{"formula": "glassy zirconium titanium oxide (Zr0.66Ti0.34O2)", "xc": "r2SCAN+rVV10", "remark": "a learned potential made the glass", "gravimetric density [g/cc]": 4.946, "elastic modulus [GPa]": 133, "average cation coordination number": 6.27, "mean bond length [Å]": 2.071, "formation energy [eV/atom]": -3.54}
{"formula": "glassy aluminum lanthanum oxide (Al0.59La0.41O1.5)", "xc": "DFT-r2SCAN", "remark": "a learned potential made the glass", "static dielectric constant": 13.8}